Computed values

Compound & Symmetry & Case & Theory & Remark & Result \\
\hline
wurtzite AlN & P63mc & N on Al's site, charge +1, spin 1/2, about Cs symmetry, nucleus: N with 1 N at 1.44 Å and 3 Al at 1.98 to 2.11 Å, 1.44 Å from the atom with the most spin & r2SCAN on HSE06 geometries & - & ¹⁴N nuclear quadrupole coupling constant 5.99 MHz; integrated spin magnetization in the atom's Voronoi volume 0.060 electrons \\
OH-covered wurtzite ZnO(0001) with 5.6 bridging OH groups per nm² & - & reaction O-ZnEt* + O3 → O-Zn(CH2CH2-OOOH)* (oxidant's insertion; following O-H* + ZnEt2 → O-ZnEt* + C2H6; the grafted Zn is bonded to one O and one OH of the surface), cell cross-section 1.08 nm² parallel to the surface & HSE06-D3(BJ)//r2SCAN+rVV10 & not checked against measurements; a higher saddle may lie on the way; a spin crossing wasn't calculated; an electron probably moves on adsorption; its electronic state is in doubt; one determinant describes ozone poorly; the polar slab has an unscreened field; the surface has already gained unpaired spins & activation barrier from the adsorbed state 0.79 eV \\
diamond cubic Si & - & tantalum substitutional (Ta$_{Si}$), charge state -1, 2 unpaired electrons, free-carrier scattering neglected, defect concentration 1 × 10²⁰ cm⁻³ & HSE06 (partly with r2SCAN force constants) + T-matrix and Boltzmann transport & the same calculation in r2SCAN missed its lab check on dopants that give free carriers; leaves out scattering by the defect's spin or reorientation; from a small supercell, whose images affect the defect strongly & κ$_{L}$ at 200 K 71.7 W/m-K; κ$_{L}$ at 400 K 45.8 W/m-K; κ$_{L}$ at 600 K 34.6 W/m-K \\
gaseous GaFI2⁻ & - & doublet, anion of: fluorodiiodogallium & ωB97X-D3(BJ) & - & internuclear separation R(Ga–F) 1.813 angstrom; distance between the central Ga atom and a coordinating I atom 2.611 angstrom; fluorine–gallium–iodine angle 106 °; I–Ga–I valence angle 110 ° \\
amorphous In-Ga-Zn oxide (In:Ga:Zn = 4:2:3) & - & metal with a share of the trapped electrons at an O vacancy (charge 0) & HSE06 ΔSCF on r2SCAN geometries & not checked against measurements; a learned potential made the glass; some sites may ionize in a larger cell & Ga 2p BE shift vs. the defect-free film's Ga mean (average of 9 Ga sites) -0.33 eV; Ga 2p BE shift vs. the defect-free film's Ga mean (lowest of 9 Ga sites) -0.65 eV; highest Ga 2p core-level shift among 9 Ga sites, relative to the mean Ga 2p binding energy of the defect-free film -0.03 eV; 1σ spread of the Ga 2p core-level binding-energy shift over 9 sites where that atom is Ga 0.22 eV \\
chd adsorbed on Mo(110) precovered with 10.7 H per nm² & - & 1.12 nm² cell, chd: 1,3-cyclohexadiene & rev-vdW-DF2 & - & net Bader charge of the adsorbate -0.86 e; ΔΦ (after minus before adsorption) -0.88 eV; highest harmonic vibrational frequency of the adsorbate 2989 cm-1 \\
amorphous SiO2 with 4.1 OH per nm² & - & reaction [C2F3O2]* + Ru(EtCp)2 → EtCp* + [C2F3O2]Ru(EtCp) (Ru(EtCp)2 = bis(ethylcyclopentadienyl)ruthenium) at a full inhibitor layer of CF3COOH (bound by CF3COOH + OH* → C2O2F3* + H2O; 3.4 per nm²), less one molecule per cell,, 1.45 nm² cell, gas at 10 Pa & transition-state theory on ωB97M-V//r2SCAN+rVV10 & not checked against measurements; a higher saddle may lie on the way; from a constrained structure, not a true saddle; one patch of a glass that a learned potential made; the slab has a lower form; with estimated vibrations & lg(k/s⁻¹) for the reaction starting from the adsorbed state, 250 °C -15.1 \\
gaseous AlBr3 & - & name: aluminium tribromide & r2SCAN-D4//ωB97X-D3(BJ) & this method's mean absolute error is over its lab check's limit & IE_v 10.18 eV \\
the gas-phase ion-pair formation e⁻ + PGMEA → CH3CHOC(O)CH3⁺ + CH2OMe⁻ (rearranged) + e⁻ & - & parent molecule: 1-methoxy-2-propyl acetate & r2SCAN-D4//ωB97X-D3(BJ) & not checked against measurements & thermochemical reaction threshold ΔE(0 K) 8.21 eV \\
surface reaction AlH(CH$_{3}$CH(CH$_{3}$)O)(ads) → AlH(ads) + CH$_{3}$CH(CH$_{3}$)O(ads) on Al$_{3}$Ti(110) with Al termination & - & - & harmonic transition-state theory on RPBE//rev-vdW-DF2 & the saddle has no imaginary mode on a rigid slab & log10 of the forward rate constant in s⁻¹ at 200 °C 5.9; log10 of the forward rate constant in s⁻¹ at 300 °C 7.0; log10 of the forward rate constant in s⁻¹ at 400 °C 7.8; lg(k$_{rev}$/s⁻¹) at 300 °C, site-normalised, unit coverages 10.4 \\
MoF$_{6}$ adsorbed on the silicon-terminated (112) face of tetragonal MoSi$_{2}$ already covered with 9.7 fluorine atoms per square nanometer & - & 1.24 nm² of surface per periodic cell & r2SCAN+rVV10//rev-vdW-DF2 & the same calculation in rev-vdW-DF2 missed its lab check on clean surfaces; the surface itself rearranges; the layer rearranges into a higher form than its reference, and a lower one may exist; an adsorbed state may be short-lived; may include a further rebuilding of the surface & adsorbate binding energy (negative = attractive) -1.18 eV \\
amorphous HfO$_{2}$ with 6.7 OH/nm² & - & inhibitor layer of HCOOH (bound by HCOOH + OH* → CHO2* + H2O), cell footprint 1.19 nm² & r2SCAN+rVV10 & this method missed its lab check on layers' densities and losses; one patch of a glass that a learned potential made & saturated surface coverage, with filling stopped when sites run out or the energy gain per further molecule is more than 1.0 eV below that of the first 6.7 molecules per nm² \\
tetragonal (P42/nmc) ZrO2 with Mg on 3.12% of the cation sites and compensating vacancies on 1.56% of the O sites & - & stress-free, one quasi-random Zr31MgO63 cell & r2SCAN+rVV10 & - & average QTAIM atomic charge of Mg 1.77 e; average QTAIM atomic charge of Zr 2.69 e; average QTAIM atomic charge of O -1.35 e \\
layered hexagonal (held flat) Al0.67Sc0.33N with Ga on 16.7% of the cation sites & - & clamped to the wurtzite phase's (0001) plane at +2% biaxial strain, one quasi-random Al24Sc16Ga8N48 cell & r2SCAN+rVV10 & not checked against measurements & energy relative to the wurtzite film 152.8 meV per formula unit \\
m-O$_{2}$Zr & - & oxygen self-interstitial (O$_{i}$), charge -1, spin 1/2, about C1 symmetry, nucleus: Zr with 8 O at 2.07 to 2.36 Å, 2.21 Å from the atom with the most spin & r2SCAN on HSE06 geometries & this charge is never the stable one; the isotropic part lacks core polarization; in a test radical the isotropic part was over 25% off the all-electron value & b(⁹¹Zr) (axial hf coupling, A∥ = a + 2b) 0.46 MHz \\
N_O in amorphous In-Ga-Zn-O (In:Ga:Zn = 3:1:1) & - & O site with Ga–O = 2.00 Å and In–O = 2.19, 2.32, 2.34 Å before defect formation & r2SCAN & a learned potential made the glass; not checked against measurements, and a related check on crystals missed; the RPA puts such levels lower in energy; one site in one model & E$_{CBM}$ - E(1+/1-) 0.68 eV \\